First-principles data

alpha-Sr, substitutional La impurity, with 6.25% lanthanum | DFT (PBE) (remark: doubtful) | total magnetization of the cell: 1 μB
tetragonal CuS in P4<sub>2</sub>/mmc, Al substitutional on Cu, 1-in-16 replacement | r²SCAN+rVV10 (remark: doubtful: it includes the strain energy of another functional's geometry) | ΔE<sub>sub</sub>: -1.07 eV
rutile OsO<sub>2</sub> (100), d<sub>slab</sub> = 8.9 Å | r²SCAN+rVV10 (remark: doubtful: it includes the strain energy of another functional's geometry) | surface energy γ: 2.36 J/m^2
triclinic In<sub>2</sub>PO<sub>5</sub> in P-1, F substitutional on O (site 3 of 5), 1-in-20 replacement | r2SCAN meta-GGA | calculated largest gap near E<sub>F</sub>: 1.914 eV | calculated highest occupied to lowest unoccupied eigenvalue gap: 0.000 eV
tetragonal Sr<sub>2</sub>ZrTiO<sub>6</sub> (100) in I4/m, d<sub>slab</sub> = 5.7 Å | DFT (PBE) | E<sub>vac</sub> − E<sub>VBM</sub>: 5.38 eV
hexagonal SrPtAs (11-20) in P6<sub>3</sub>/mmc, d<sub>slab</sub> = 6.4 Å | DFT (PBE) | surface energy γ: 0.91 J/m^2
cubic Ge<sub>5</sub>SiN<sub>8</sub> in F-43m, Al substitutional on Ge (4-fold site), 1-in-10 replacement | DFT (PBEsol) (remark: doubtful: the moment doesn't fit the electron count, so bands are partly filled on this k-mesh) | calculated largest gap near E<sub>F</sub>: 1.894 eV | calculated highest occupied to lowest unoccupied eigenvalue gap: 0.000 eV
orthorhombic Si<sub>2</sub>CN<sub>4</sub> (100) in Aea2, d<sub>slab</sub> = 5.5 Å | DFT-LDA (remark: doubtful: it includes the strain energy of another functional's geometry) | surface energy γ: 1.53 J/m^2
orthorhombic BaAg<sub>2</sub>SnSe<sub>4</sub> in I222 | HSE06@PBE | calculated band gap: 0.93 eV [measured: band gap = 1.42 eV (orthorhombic)]
NiPt in R-3m, (10-10) surface, 6.3 Å film | PET-OMat-S (machine-learned potential) | surface energy γ: 2.10 J/m^2
rhombohedral V<sub>2</sub>O<sub>3</sub> (0001), d<sub>slab</sub> = 9.6 Å | AM05 | vacuum work function: 2.80 eV [measured: V2O3 (R-3c): work function = 4.9 eV (photoemission spectroscopy)]
cubic Cs<sub>3</sub>RbH<sub>4</sub> in Pm-3m | DFT (PBE) (remark: doubtful: it includes the strain energy of another functional's geometry) | E<sub>form</sub>: -0.15 eV per atom
AuCu3-type ScIn<sub>3</sub> (111) in Pm-3m, d<sub>slab</sub> = 12.9 Å | DFT (PBEsol) | mean nearest-neighbour distance: 3.072 Å | slab thickness between the outermost nuclei: 10.69 Å | shortest nearest-neighbor distance: 2.999 Å
B1 BaS (001), d<sub>slab</sub> = 19.3 Å | DFT (PBE) | E<sub>vac</sub> − E<sub>CBM</sub>: 2.13 eV [measured: BaS (cubic, Fm-3m): electron affinity = 0.84 eV (800 K)]
trigonal ZrTiS<sub>3</sub>Se in P3m1, As substitutional on S (site 2 of 3), 1-in-12 replacement | rev-vdW-DF2 | ΔE<sub>sub</sub>: 2.40 eV
HfVNiSi2 in I-4m2, (100) surface, 3.7 Å film | DFT (PBEsol) | vacuum work function: 4.01 eV
rhombohedral Cd<sub>2</sub>SnGeO<sub>6</sub> in R3 | DFT (PBEsol) | atomic volume: 11.4 Å³/atom
hexagonal TaMoS<sub>4</sub> in P-6m2, Sb substitutional on S (next to 3 Ta), 1-in-16 replacement | SevenNet-0 (machine-learned potential) (remark: doubtful: it includes the strain energy of another functional's geometry) | ΔE<sub>sub</sub>: 1.41 eV
YScGa2N4 in P2/m | DFT-LDA | atomic volume: 10.8 Å³/atom
C-type Lu<sub>2</sub>Si<sub>2</sub>O<sub>7</sub> (110), d<sub>slab</sub> = 10.6 Å | MACE-MPA-0 (machine-learned potential) | surface energy γ: 1.04 J/m^2
tetragonal In<sub>2</sub>AlAs<sub>3</sub> in I-4m2, neutral As monovacancy (next to 4 In), 30-atom cell, μ<sub>i</sub> = μ<sub>i</sub>(pure element) | r2SCAN meta-GGA (remark: doubtful) | ΔE<sub>f</sub>: 2.67 eV
trigonal Hf<sub>2</sub>N<sub>2</sub>Se in P-3m1 | HSE06 hybrid DFT | calculated band gap: 1.42 eV
NbS2, neutral Nb vacancy in a sheet, 36-atom cell | r²SCAN+SOC | near-Fermi-level density of states (DOS, window half-width ≈ 0.4 eV): 0.558 states/eV per atom
TiMoFe2 in P4/mmm, (110) surface, 8.3 Å film | DFT (PBE) | surface energy γ: 2.38 J/m^2